DFT results

formula	case	method	remark	result
180° DW on (112̄0) in wurtzite-type Al₀.₉₁₇Sc₀.₀₄₂Y₀.₀₄₂N	the armchair inversion boundary, one random arrangement of 240 sites	r2SCAN on r2SCAN+rVV10 geometries	not checked against measurements	domain wall energy 240 mJ/m²; mean ΔE_DW,mig (flat wall, single step) 280 mJ/m²
180° DW on (100) in tetragonal PbTi₀.₈₃₃Zr₀.₁₆₇O₃	one random arrangement of 180 sites	r2SCAN+rVV10	not checked against measurements; the walls aren't all flat	domain wall energy 178 mJ/m²; mean ΔE_DW,mig (flat wall, single step) 78 mJ/m²
180° DW on (101̄0) in wurtzite-type Al₀.₇₄₁Mg₀.₁₃₀Hf₀.₁₃₀N	the zigzag inversion boundary IDB*, one random arrangement of 216 sites	HSE06 on r2SCAN+rVV10 geometries	not checked against measurements	domain wall energy 165 mJ/m²; mean ΔE_DW,mig (flat wall, single step) 340 mJ/m²
the 180° domain wall on (010) in polar orthorhombic (Pca21) ZrO2	with the tetragonal pattern reversed and the polar layers in register, which is locally Pbca, at -2% biaxial strain across the polar axis	r2SCAN	not checked against measurements; a lower form on the path isn't counted	domain wall energy -51.8 mJ/m²; domain-wall migration barrier for a one-step move of the whole wall, oxygen crossing the cation plane 161.4 mJ/m²
the 180° domain wall on (10-10) in wurtzite Al0.417Ga0.583N	the zigzag inversion boundary IDB*, one random arrangement of 216 sites	r2SCAN+rVV10	not checked against measurements	domain wall energy 318 mJ/m²; mean ΔE_DW,mig (flat wall, single step) 565 mJ/m²
180° DW on (112̄0) in wurtzite-type Al₀.₆₆₇Sc₀.₁₆₇Ga₀.₁₆₇N	the armchair inversion boundary, one random arrangement of 240 sites	LDA on r2SCAN+rVV10 geometries	not checked against measurements	domain wall energy 262 mJ/m²; mean ΔE_DW,mig (flat wall, single step) 241 mJ/m²
180° DW on (112̄0) in wurtzite-type CuBr	the armchair inversion boundary	HSE06 on r2SCAN+rVV10 geometries	not checked against measurements; a lower form on the path isn't counted	domain wall energy 146.4 mJ/m²; barrier to domain-wall propagation by one step, whole wall moving together 41.5 mJ/m²
180° DW on (101̄0) in wurtzite-type LiI	the zigzag inversion boundary IDB*, at -3% biaxial strain across the polar axis	HSE06 on r2SCAN+rVV10 geometries	not checked against measurements	domain wall energy 28.5 mJ/m²; barrier to domain-wall propagation by one step, whole wall moving together 70.3 mJ/m²
180-degree domain wall lying in (010) in ferroelectric Pca21 Zr₀.₉₂₉Si₀.₀₇₁O₂	with the tetragonal pattern reversed and the polar layers in register, which is locally Pbca, one random arrangement of 168 sites	HSE06 on r2SCAN+rVV10 geometries	not checked against measurements	domain wall energy 59 mJ/m²
180° DW on (100) in tetragonal KNbO₃	at -2% biaxial strain across the polar axis	HSE06 on r2SCAN+rVV10 geometries	not checked against measurements	domain wall energy 24.9 mJ/m²
180° DW on (112̄0) in wurtzite-type GaN	the armchair inversion boundary, at +2% biaxial strain across the polar axis	PBEsol	not checked against measurements	domain wall energy 326.6 mJ/m²; barrier to domain-wall propagation by one step, whole wall moving together 262.1 mJ/m²; difference in polarization between the domains on either side of the wall 253.0 μC/cm2
the 180° domain wall on (10-10) in wurtzite Al0.954La0.046N	the zigzag inversion boundary IDB*, one random arrangement of 216 sites	PBEsol on r2SCAN+rVV10 geometries	not checked against measurements	domain wall energy 214 mJ/m²; mean ΔE_DW,mig (flat wall, single step) 482 mJ/m²
the 180° domain wall on (010) in polar orthorhombic (Pca21) HfO2	with the tetragonal pattern reversed and the polar layers in register, which is locally Pbca, strained across the polar axis by +3% along a and 0% along b	r2SCAN+rVV10	not checked against measurements	domain wall energy 5.2 mJ/m²; domain-wall migration barrier for a one-step shift of the whole wall, with O staying in its cation tetrahedron 747.7 mJ/m²; critical electric field for barrier-free sideways motion of the whole domain boundary at 0 K, with no O leaving its cation tetrahedron 47 MV/cm; polarisation jump ΔP across the wall, oxygen not leaving its cation tetrahedron 94.1 μC/cm2; domain-wall expansion (wall-normal) -5 pm
the 180° domain wall on (10-10) in wurtzite Al0.333Ga0.667N	the zigzag inversion boundary IDB*, one random arrangement of 216 sites	r2SCAN+rVV10	not checked against measurements	domain wall energy 325 mJ/m²; mean ΔE_DW,mig (flat wall, single step) 561 mJ/m²
the 180° domain wall on (11-20) in wurtzite AlN	the armchair inversion boundary, at -3% biaxial strain across the polar axis	r2SCAN+rVV10	not checked against measurements	domain wall energy 345.4 mJ/m²; barrier to domain-wall propagation by one step, whole wall moving together 415.4 mJ/m²; critical field for barrierless motion of the entire domain wall at 0 K 35 MV/cm; difference in polarization between the domains on either side of the wall 299.5 μC/cm2
180-degree domain wall lying in (010) in ferroelectric Pca21 Hf₀.₉₈₆Si₀.₀₁₄O₂	with the tetragonal pattern kept and the polar layers in register, one random arrangement of 216 sites	PBEsol on r2SCAN+rVV10 geometries	not checked against measurements; the walls aren't all flat; a lower form on the path isn't counted	domain wall energy 320 mJ/m²